Simulation summary

| Crystal | Space group | Theory | Nearest neighbours (Pu–Cl) [Å] | Nearest neighbours (Cs–Cl) [Å] |
|---|---|---|---|---|
| Cl9 Cs3 Pu2 | R-3c | r2SCAN+U | 2.65 | 3.70 |